DFT results

compound  symmetry  case  theory  remark  result  experiment
MnFe2PtCo2  Cmmm  -  PBEsol  -  computed electronic band gap 0.00 eV  -
Ba4 Bi2 S1  I4/mmm, tetragonal  pressure: 3 GPa  r²SCAN  doubtful: two programs disagree under PBEsol  electron band mass 0.39 m_0  -
ZnO  P3m1  +2.4% uniaxial strain along [11-20]  HSE06  -  computed minimum direct energy gap 2.368 eV; median of the optical transition energies 10.06 eV  unstrained ZnO (P63mc): band gap 3.4 eV (298 K)
Hf5 In3  Cmmm, orthorhombic  -  HSE06  -  ΔH$_f$ -0.15 eV per atom  -
Co1 Ni3 Si4  R3, rhombohedral  (11$\bar{2}$0) in-plane biaxial strain of +3%  PBEsol  -  average volume per atom 11.3 A^3/atom  -
Ir4 Li1 Mg1 Sn4  Pmm2, orthorhombic  (001) in-plane biaxial strain of +1.5%  PBEsol  -  average volume per atom 18.5 A^3/atom  -
Li1 Pt1 Ta1 Zn1  F$\bar{4}$3m, cubic  -  HSE12s  -  average volume per atom 14.3 A^3/atom  -
1T-niobium(IV) sulfide  P$\bar{3}$m1, trigonal  pressure: 1 GPa  GFN1-xTB (tight binding)  -  density of states N(E) averaged over approximately E$_F$ ± 0.2 eV 1.086 states/eV per atom; average Fermi velocity 2.145 10⁵ m/s  -
Al3 As8 Ga2 Sc3  Cmm2, orthorhombic  -  PET-OMAD-S (machine-learned potential)  -  compression modulus 63 GPa  -
zirconium monogermanide  P6$_3$/mmc, hexagonal  starting model isostructural with NiAs  PBEsol  -  speed of sound (longitudinal, polycrystalline) 5.182 km/s; polycrystalline shear wave velocity 2.695 km/s; θ$_D$ from elastic constants 326.7 K  -
ordered InSe$_{0.5}$S$_{0.5}$  P$\bar{6}$m2, hexagonal  (0001) in-plane biaxial strain of -1%  r2SCAN+D4  -  average volume per atom 27.9 A^3/atom  -
NbZrSe2Te2  C2/m  -  HSE06+D3(BJ)  -  density of states N(E) averaged over approximately E$_F$ ± 0.2 eV 0.412 states/eV per atom  -